Computed values

Q: What does PBE give for CsCl-type ruthenium monosilicide (remark: doubtful)?
A: The density of states within about 0.2 eV of the Fermi level is 0.121 states/eV per atom.

Task: estimate the LDA result for hcp lead (0001) (d_slab = 14.6 Å).
Answer: density of states within about 0.2 eV of the Fermi level 0.655 states/eV per atom

Q: What does PBE give for nickel trialuminide (11-20) (space group R-3m) (d_slab = 7.2 Å)?
A: The density of states within about 0.2 eV of the Fermi level is 0.486 states/eV per atom.

Task: estimate the LDA result for C40 vanadium disilicide (0001) (d_slab = 12.6 Å).
Answer: density of states within about 0.2 eV of the Fermi level 0.788 states/eV per atom, spin polarisation near the Fermi level -1.64 % and largest spin moment on one atom 0.452 μB

Q: What does PBEsol give for Cu2 La1 Si2 (100) (space group I4/mmm) (d_slab = 8.2 Å)?
A: The density of states within about 0.2 eV of the Fermi level is 0.491 states/eV per atom.

Q: What does PBE give for antifluorite diiridium phosphide (111) (d_slab = 12.9 Å)?
A: The density of states within about 0.2 eV of the Fermi level is 0.406 states/eV per atom.

Q: What does r²SCAN give for α-Sr2VO4 (001) (d_slab = 19.2 Å)?
A: The density of states within about 0.2 eV of the Fermi level is 0.332 states/eV per atom, the spin polarisation near the Fermi level is 97.50 % and the largest spin moment on one atom is 1.019 μB.

Q: What does PBEsol give for Hf1 Mo1 N2 (11-20) (space group P-6m2) (d_slab = 3.6 Å)?
A: The density of states within about 0.2 eV of the Fermi level is 0.661 states/eV per atom.

Q: What does r²SCAN give for Al4 Pd1 Zn1 (100) (space group I422) (d_slab = 6.2 Å) (remark: doubtful)?
A: The density of states within about 0.2 eV of the Fermi level is 0.459 states/eV per atom.

Task: estimate the PBEsol result for a 2D sheet of As1 Br1 Cu1 Zn1 (space group R3m) (2-layer slab).
Answer: density of states within about 0.2 eV of the Fermi level 0.246 states/eV per atom

Q: What does r²SCAN give for nickel disilicide (110) (space group Fm-3m) (d_slab = 17.3 Å)?
A: The density of states within about 0.2 eV of the Fermi level is 0.264 states/eV per atom.

Q: What does rev-vdW-DF2 give for VSe2 (space group P-3m1) (remark: not the ground state)?
A: The density of states within about 0.2 eV of the Fermi level is 0.757 states/eV per atom, the mean Fermi velocity is 3.118 10⁵ m/s, the spin polarisation near the Fermi level is 0.70 % and the largest spin moment on one atom is 0.263 μB.

Task: estimate the PBE result for Au1 Ni2 Sn1 (110) (space group Fm-3m) (d_slab = 8.6 Å).
Answer: density of states within about 0.2 eV of the Fermi level 0.630 states/eV per atom

Task: estimate the PBEsol result for a (001) thin film of manganese selenide (about 8 Å thick, with nickel in place of the outermost manganese).
Answer: density of states within about 0.2 eV of the Fermi level 0.734 states/eV per atom, spin polarisation near the Fermi level 0.25 % and largest spin moment on one atom 3.572 μB

Task: estimate the PBE result for nickel (space group Fm-3m).
Answer: density of states within about 0.2 eV of the Fermi level 1.660 states/eV per atom, mean Fermi velocity 2.860 10⁵ m/s, spin polarisation near the Fermi level -79.17 % and largest spin moment on one atom 0.717 μB
As measured, it has an ordered moment of 0.6 μB (fcc, for Ni, 0 K, neutron diffraction).

Q: What does PBE give for Co2 Hf1 Si2 (space group I4/mmm)?
A: The density of states within about 0.2 eV of the Fermi level is 0.533 states/eV per atom.

Q: What does PBE+rVV10L give for a 2D sheet of Mo1 Re1 S2 Se2 (space group Cm) (1 monolayer)?
A: The density of states within about 0.2 eV of the Fermi level is 0.480 states/eV per atom.

Q: What does PW91 give for Pt1 Se1 Te1 (space group P-3m1)?
A: The density of states within about 0.2 eV of the Fermi level is 0.393 states/eV per atom.

Task: estimate the PW91 result for hcp iron (11-20) (d_slab = 3.6 Å) (remark: doubtful).
Answer: density of states within about 0.2 eV of the Fermi level 2.014 states/eV per atom

Q: What does PBEsol give for the (110) surface of Mn2CdSi (space group P4/mmm) (3.9 Å film)?
A: The density of states within about 0.2 eV of the Fermi level is 0.840 states/eV per atom, the spin polarisation near the Fermi level is -31.72 % and the largest spin moment on one atom is 2.942 μB.

Task: estimate the LDA result for Fe3 Re1 (space group P6_3/mmc).
Answer: density of states within about 0.2 eV of the Fermi level 1.018 states/eV per atom

Task: estimate the PBE result for Au2 Cd1 Hf1 Sn2 (11-20) (space group R3m) (d_slab = 9.2 Å).
Answer: density of states within about 0.2 eV of the Fermi level 0.571 states/eV per atom

Task: estimate the PBEsol result for Ti2AlN MAX phase (11-20) (d_slab = 7.4 Å).
Answer: density of states within about 0.2 eV of the Fermi level 0.642 states/eV per atom

Task: estimate the PBEsol result for the (001) surface of C54 TiSi2 (space group Fddd) (4.3 Å film).
Answer: density of states within about 0.2 eV of the Fermi level 0.788 states/eV per atom